First-principles data

Within r²SCAN, Ni₄GaGe₃ [Pmc2₁, no. 26] is found to have a formation energy of -0.28 eV/atom.